DFT results

| Formula | Symmetry | System | Method | Remark | Result |
|---|---|---|---|---|---|
| La₃BiSe₆ | Cmc2₁, orthorhombic | (110) surface, Se-terminated, with La beneath | r2SCAN+rVV10 | - | theoretical surface electronic gap 1.41 eV |
| SrZn₂F₆ | C2/m, monoclinic | (110) surface, F-terminated, with F and Zn beneath, from the bulk band edges | HSE06 | - | VBM depth below vacuum 9.25 eV |
| Hf₀.₅Sc₀.₅CoGe | Pnma, orthorhombic | chemically disordered alloy | r2SCAN | - | ΔE_mix 3.7 meV atom⁻¹; interaction parameter Ω 0.044 eV per shared site; net spin magnetic moment per atom 0.20 Bohr magnetons per atom; calculated density 8.86 g/cm^3; unit-cell volume increase over the Vegard value -0.4 % |
| Ag₂BeGeSe₄ | I-4, tetragonal | Be-on-Ge antisite, defect formation energy minimized over growth conditions | r2SCAN with HSE06 band edges | further charges may be stable | energy of formation for net charge +2 with the electron chemical potential at the VBM 2.39 eV; energy of formation for net charge +1 with the electron chemical potential at the VBM 1.93 eV; energy of formation for net charge 0 with the electron chemical potential at the VBM 1.80 eV; energy of formation for net charge -2 with the electron chemical potential at the VBM 2.65 eV |
| Ta0.5Nb0.5ON | P21/c | random alloy | HSE06 | - | theoretical SOC-corrected band gap 2.86 eV; theoretical minimum direct energy gap 3.05 eV; theoretical bandgap bowing coefficient b 0.36 eV |
| LuBi₃O₆ | R-3, rhombohedral | O monovacancy, Wyckoff site 18f, x = 0.02, y = 0.17, z = 0.87, optimal growth conditions for forming this defect | r2SCAN with HSE06 band edges | further charges may be stable | energy of formation for net charge +2 with the electron chemical potential at the VBM -2.76 eV; energy of formation for net charge +1 with the electron chemical potential at the VBM -0.28 eV; energy of formation for net charge 0 with the electron chemical potential at the VBM 1.97 eV |
| Rb₃TlO₂ | Pmmn, orthorhombic | - | r2SCAN+rVV10 | - | ΔE_hull 0.0 meV atom⁻¹; cohesion energy 2.90 eV atom⁻¹; calculated density 5.06 g/cm^3; energy of formation including the spin-orbit interaction -1.137 eV atom⁻¹ |
| Mg₄TiN₄ | P-1, triclinic | S-for-N substitution, Wyckoff 2i, x = 0.34, y = 0.32, z = 0.53, growth conditions giving the defect its lowest formation energy | r2SCAN with HSE06 band edges | further charges may be stable | energy of formation for net charge +1 with the electron chemical potential at the VBM -0.96 eV; energy of formation for net charge 0 with the electron chemical potential at the VBM 1.78 eV |